Mn4Fe2PtNi3 (P4mm) was studied in DFT-PBEsol, where its net magnetic moment μ equals 1.36 μ_B/atom.
tetragonal Ba2MnPtN (P4/mmm) (at p = 4 GPa) was studied in DFT-PBEsol, where its net magnetic moment μ equals 0.00 μ_B/atom.
trigonal NaInMoF6 (P312) was studied in TASK, where its net magnetic moment μ equals 0.22 μ_B/atom.
Within DFT-PBEsol, hexagonal HfCo3B2 (P6/mmm) (in the VCo3B2 lattice) is found to have a net magnetic moment μ of 0.00 μ_B/atom.